| Compound | Space group | Case | Method | Remark | Result |
|---|---|---|---|---|---|
| cyclo[C(CH2CH3)(SiCl)CHCHCHCH] adsorbate on the Si-terminated (111) surface of NiSi2 | - | - | optB88-vdW//rev-vdW-DF2 | the same calculation in rev-vdW-DF2 missed its lab check | formation energy w.r.t. CH4(g) + SiH4(g) + HCl(g) + H2(g) 5.03 eV |
| amorphous indium zinc oxide with an atomic In:Zn ratio of 1:3 | - | Zn atom (bonded to 4 O; 3.27 Å from the defect) at an O vacancy holding one H (charge -1; as H on metal; the missing O was bonded to 1 In and 3 Zn; nearest metals In at 1.4 Å, Zn at 1.8 Å, Zn at 2.1 Å, Zn at 2.7 Å and Zn at 3.3 Å) | LAK on r²SCAN geometries | such values missed their lab check; a learned potential made the glass; it may ionize in a larger cell; metals trap two of the electrons, and in HSE06 such forms are almost never as stable as charge +1 | QCC C_Q for Zn-67 20.0 MHz |
| gas-phase ion-pair formation e⁻ + MgEtCl → MgCl⁻ + C2H5⁺ + e⁻ | - | - | CCSD(T)//ωB97X-D3(BJ) | not checked against measurements | thermochemical threshold at 0 K 8.95 eV |
| hexagonal Zr5Sn3Si | P6_3/mcm, no. 193 | r2SCAN structure | HSE06 + Boltzmann transport with a constant mean free path | not checked against measurements | transverse Lorentz-force magnetoresistance Δρ/ρ (mean over three axes, B × MFP = 100 T nm) 4.0 %; transverse Lorentz-force magnetoresistance Δρ/ρ (mean over three axes, B × MFP = 1000 T nm) 80 %; longitudinal orbital MR ratio [ρ(B) − ρ(0)]/ρ(0) at Bℓ = 100 T nm, three-axis mean 1.8 %; longitudinal orbital MR ratio [ρ(B) − ρ(0)]/ρ(0) at Bℓ = 1000 T nm, three-axis mean 23 % |
| Ne + Co system (two neutral atoms in free space) | - | lowest electronic state found, spin-unrestricted | scalar-relativistic ωB97M-V | unlike r2SCAN's | difference between the numbers of majority- and minority-spin electrons at 1.5 Å 1 |
| chlorine-passivated Si0.5Ge0.5(100)-2×1 surface with a single Cl bonded to every dimer atom | - | etch step (*Ge)(*Si)(*SiCl)GeCl + HCl(g) → (*Si)(*SiCl)GeCl2 + *GeH (HCl breaking the Ge-Ge back bond), at the Ge that starts bonded to Cl at 2.16, Si at 2.40, Si at 2.47 and Ge at 2.44 Å, whose 2.44 Å bond breaks, 1.22 nm² cell | RPBE//r²SCAN+rVV10 | r2SCAN+rVV10 missed its lab check on barriers; a lower path may exist; one random arrangement of the alloy | E_act (adsorbed reactants → TS) 2.34 eV; transition-state energy minus the sum of the isolated reactant energies 2.41 eV; Ea (reverse) 1.07 eV; overall activation energy (maximum energy increase from any state to any subsequent state) 2.41 eV |
| tetragonal Mg2Rh5GeB2 | P4/mbm, no. 127 | r2SCAN structure | LAK | - | mean Fermi velocity vF 5.03 ×10⁵ m/s |
| bare C54-TiSi2(001) | - | O atom (bonded to Mo, and to Si and Ti of the surface) of intact adsorbed MoO2Cl2, coverage 0.64 per nm² | RPBE ΔSCF on r²SCAN+rVV10 geometries | its lab check passed, but had no case like this; the thin slab distorts; the surface is metastable, as it has a lower form; partly dissociated, with a bond stretched by over 18%; at best metastable, as a reacted form is lower | O 1s binding energy (referenced to the Fermi level, calibrated to one measured line) 530.03 eV |
| CH3CH2CH3 adsorbed on Si-terminated Mo3Si(110) | - | - | optB88-vdW//rev-vdW-DF2 | the same calculation in rev-vdW-DF2 missed its lab check on binding energies | free energy of adsorption with harmonic vibrational contributions at 200 °C and 10 Pa 0.65 eV; free energy of adsorption with harmonic vibrational contributions at 300 °C and 10 Pa 0.87 eV; free energy of adsorption with harmonic vibrational contributions at 400 °C and 10 Pa 1.08 eV |
| gas-phase dissociative ionization e⁻ + SiPh(OMe) → SiPh + OCH3⁺ (rearranged) + 2 e⁻ | - | - | PBE0-D3(BJ)//ωB97X-D3(BJ) | not checked against measurements | thermochemical threshold at 0 K 11.79 eV |
| otherwise clean Al0.5Ga0.5N(10-10) | - | reaction H* + H* → H2(g) (recombinative desorption) at two bonded surface atoms (Ga-H and N-H), 1.27 nm² cell | r²SCAN+rVV10 | one random arrangement of the alloy | d(H–H) at the TS (bond formed) 0.94 Å; transition-state interatomic distance of the Ga–H bond broken in the reaction 1.87 Å; transition-state interatomic distance of the N–H bond broken in the reaction 1.57 Å; lower bound on ν_imag at the transition state 1185 cm⁻¹ |
| c-Si | - | C substitutional adjacent to an interstitial N atom, charge -1, atom: Si with 1 N at 1.63 Å, 1 C at 1.96 Å and 2 Si at 2.41 Å, 1.6 Å from the defect | HSE06 ΔSCF on r²SCAN geometries | such values missed their lab check; one k-point can split like atoms by about 0.3 eV; the frozen core may make Si's shifts 10 to 20% too large | ΔBE(Si 2p) vs. defect-free bulk -0.05 eV |
| the reaction Cu(acac)2* → Cu(acac)* + acac* on Al-terminated θ-CuAl2(001) precovered with 1.6 acac per nm² | - | 1.83 nm² cell, acac: acetylacetonate | rev-vdW-DF2 | this method missed its lab check on clean surfaces' barriers; the surface itself rearranges; the layer rearranges into a higher form than its reference, and a lower one may exist; it may split as it lands; the barrier may be far too high, as the path may not begin at the reactant's lowest pose; the saddle has no imaginary mode on a rigid slab | Ea from the adsorbed reactant 0.78 eV |
| Pd + In system (two neutral atoms in free space) | - | lowest electronic state found, relative to the separate atoms | scalar-relativistic ωB97M-V | not checked against measurements | interaction energy at a separation of 1.4 Å 45.07 eV; interaction energy at a separation of 1.5 Å 28.29 eV; interaction energy at a separation of 1.6 Å 17.35 eV; interaction energy at a separation of 1.8 Å 5.593 eV; interaction energy at a separation of 2 Å 0.707 eV; interaction energy at a separation of 2.2 Å -1.170 eV |
| missing oxygen atom in amorphous In-Ga-Zn oxide with In, Ga and Zn in the atomic ratio 1:3:2 | - | - | DD-PBE0 | a learned potential made the glass; not checked against measurements | standard deviation over samples of the +2/0 transition level, between each charge's most stable site 0.20 eV |
| Rb + Xe system (two neutral atoms in free space) | - | lowest electronic state found, classical scattering by the repulsive part of the potential, by centre-of-mass energy | scalar-relativistic PBE0 | not checked against measurements | transport cross section at 100 eV 6.18 Å²; transport cross section at 300 eV 3.60 Å²; transport cross section at 1000 eV 1.89 Å²; transport cross section at 3000 eV 0.990 Å² |
| surface reaction Al(C2H5)3(ads) + ScI3(ads) → Al(C2H5)3I(ads) + ScI2(ads) on Al/Sc-terminated Al3Sc(111) | - | - | harmonic transition-state theory on optB88-vdW//rev-vdW-DF2 | the same calculation in rev-vdW-DF2 missed its lab check on barriers | common logarithm of the rate constant of the forward reaction in s⁻¹ per site, at 200 °C and unit coverages -1.0; common logarithm of the rate constant of the forward reaction in s⁻¹ per site, at 300 °C and unit coverages 1.5; common logarithm of the rate constant of the forward reaction in s⁻¹ per site, at 400 °C and unit coverages 3.2; log10 of the reverse rate constant in s⁻¹ at 300 °C, per site at unit coverages 10.0 |
| Be + Sr system (two neutral atoms in free space) | - | lowest electronic state found, relative to the separate atoms | scalar-relativistic r²SCAN | not checked against measurements | interaction energy at a separation of 0.35 Å 959.8 eV; interaction energy at a separation of 0.4 Å 691.0 eV; interaction energy at a separation of 0.45 Å 505.6 eV; interaction energy at a separation of 0.5 Å 377.5 eV; interaction energy at a separation of 0.6 Å 224.5 eV; interaction energy at a separation of 0.7 Å 143.0 eV |
| zinc-blende InP | F-43m | C on In's site, neutral, 1 unpaired electron, C relaxed off the site | r²SCAN + T-matrix and Boltzmann transport | this method missed its lab check; leaves out scattering by the defect's spin or reorientation | defect concentration nd that lowers κL by 10% at 300 K 2.4e+18 cm^-3; defect concentration nd that lowers κL by 50% at 300 K 3.5e+19 cm^-3 |
| α-cristobalite SiO2(101) terminated by 4.9 non-geminal single silanol groups per nm² | - | reaction O-SiH2(NEt2)* → O-SiH2(NHEt)* + CH2=CH2 (alkene elimination; following O-H* + SiH2(NEt2)2 → O-SiH2(NEt2)* + HNEt2; the grafted Si is bonded to one O of the surface), 1.63 nm² cell | ωB97M-V//r²SCAN+rVV10 | not checked against measurements | ΔE to the non-interacting products (reaction energy) 0.83 eV; reaction energy to the adsorbed products, before desorption 0.80 eV; ΔE_des of the gaseous product 0.03 eV |
| elementary step SiH4* + F* ⟶ SiH3* + HF* on F-precovered Mo(110) at 10.7 F per nm² | - | 1.12 nm² cell | harmonic transition-state theory on optB88-vdW//rev-vdW-DF2 | the same calculation in rev-vdW-DF2 missed its lab check on clean surfaces' barriers; the layer rearranges into a higher form than its reference, and a lower one may exist; an adsorbed state may be short-lived; it may split as it lands; the layer has a lower arrangement that the search missed; the barrier may be too high, as the path starts above the reactants' lowest state; only an estimate, as no saddle converged | common logarithm of the rate constant of the forward reaction in s⁻¹ per site, at 200 °C and unit coverages -4.9; common logarithm of the rate constant of the forward reaction in s⁻¹ per site, at 300 °C and unit coverages -1.7; common logarithm of the rate constant of the forward reaction in s⁻¹ per site, at 400 °C and unit coverages 0.4 |
| monoclinic InGaZnO4 | P2/m, no. 10 | Sn on the Ga site adjacent to the O self-interstitial, Ga and Zn ordered in rows, charge 0, spin 1/2, about C1 symmetry, nucleus: Zn with 5 O at 1.94 to 2.14 Å, 2.14 Å from the atom with the most spin, mean of 2 alike | HSE06 hybrid DFT | this charge is never the stable one; the sign means little, as η is near 1 | quadrupole coupling constant of ⁶⁷Zn -18.1 MHz; EFG asymmetry parameter η 0.96 |
| Ru (0001), bare | - | reaction Hf(NMe2)4 → Hf(NMe2)3* + NMe2* (Hf(NMe2)4 = tetrakis(dimethylamido)hafnium) at a full inhibitor layer of acetic acid (bound by AcOH → C2H3O2* + ½ H2; 7.6 per nm²), 1.57 nm² cell, gas at 10 Pa | transition-state theory on optB88-vdW//r²SCAN+rVV10 | not checked against measurements; from a constrained structure, not a true saddle; the final products' energy is unknown; the inhibitors move aside, over an unknown barrier; with estimated vibrations | log10 of the net rate per site in s⁻¹ at 150 °C, ignoring competing reactions -61.9; log10 of the net rate per site in s⁻¹ at 250 °C, ignoring competing reactions -51.4; log10 of the net rate per site in s⁻¹ at 350 °C, ignoring competing reactions -44.2 |
| V_O in a TiN(001)/a-HfO2/TiN(001) stack | - | 7.0 Å from the electrode's outer plane at interface 1, in the amorphous HfO2, at a site bonded to 3 Hf, 8.6×10¹³ per cm² | LAK | one site in one model; includes a wider rearrangement of the stack; not checked against measurements | defect formation energy at the electrode Fermi level, referenced to O2 molecules 6.69 eV; ΔE(O at this site → O interstitial inside the metal electrode), negative if downhill 8.59 eV; energy change on transferring O from this site to a pre-existing N vacancy in the gate metal (negative if favorable) 2.17 eV; O transfer energy from this site to the nearer interface (negative = favourable) 2.44 eV |
| gaseous TiI3 | - | - | ωB97X-D3(BJ) | - | μ 0.00 D |
| 2H-WSe2 | P6_3/mmc, no. 194 | Pd on the W site | HSE06 hybrid DFT | - | ZPL position for electron capture by a center of charge 0 0.77 eV; lattice reorganization energy λ (e⁻ capture, initial q = 0) 0.07 eV; peak emission energy Eem for electron capture at charge 0 (if radiative) 0.71 eV; full width at half maximum of the emission band at 300 K for electron capture at charge 0 0.14 eV |
| Ti(NH)Br3(ads) → TiNBr3(ads) + H(ads) on TiN(100) with mixed N/Ti termination | - | - | r²SCAN+rVV10//rev-vdW-DF2 | the same calculation in rev-vdW-DF2 missed its lab check | Ea from the adsorbed reactant 1.58 eV |
| gaseous HfCl4(NCMe)⁺ | - | doublet, cation of: (acetonitrile)tetrachlorohafnium | ωB97X-D3(BJ) | - | highest Hirshfeld atomic spin density on any Cl atom 0.51; Hirshfeld spin population on the acetonitrile ligand 0.00 |
| tetragonal perovskite BaTiO3 | - | Co on the Ba site, in the growth that favours it most, with chemical potentials relative to the elements of 0 eV for Co and -4.45 eV for Ba | r²SCAN with HSE06 band edges | the perfect host is probably unstable at 0 K; not checked against measurements | formation energy (charge +2, Fermi level at VBM) -1.22 eV; formation energy (charge +1, Fermi level at VBM) -0.68 eV; formation energy (charge 0, Fermi level at VBM) 1.22 eV; formation energy (charge -1, Fermi level at VBM) 4.54 eV; defect formation energy at mid-gap 0.98 eV |
| perovskite polymorph of DyAlO3 | - | stress-free, space group Pnma, pseudocubic axes a ≤ b ≤ c, single domain at 0 K and fixed strain | r²SCAN+rVV10 with PBEsol's Born charges and ε∞ | not checked against measurements | effective dielectric constant along the c axis over a ±1 MV/cm field range 16.8; Pc(Ec = 1 MV/cm) − Pc(0) for a field along c 1.40 μC/cm²; volumetric capacitive energy density at 1 MV cm⁻¹ along c 0.70 J/cm³ |
| ZnMe2 adsorbed on bare Cu(111) | - | coverage 1.14 per nm², reacted: split into ZnCH3 (on Cu) and CH3 (on Cu), 1 Zn-C bond opened | r²SCAN+rVV10 | - | net Bader charge on the adsorbate's original atoms -0.18 e; ΔWF on adsorption -0.30 eV |
| polar orthorhombic (space group No. 29) HfO2 with Al on 6.25% of cation sites, compensating V_O on 1.56% and uncompensated V_O on 1.56% of O sites | - | stress-free, one quasi-random Hf30Al2O62 cell, uniform polarization reversal with the polar and spacer layers swapping roles | HSE06 on r²SCAN+rVV10 geometries | not checked against measurements | polarization reversal barrier 67.5 meV per formula unit |